Compound; Space group; Theory; Remark; Lowest zone-centre optic mode frequency (negative when imaginary) [1/cm]
Ti₂CoAl; R3m; EAM (force field); doubtful: it relaxed to a cell whose proportions differ from the given one's by over 8%; 77.20
antifluorite K₂Po; -; PET-MAD-S 1.6 (machine-learned potential); -; 93.01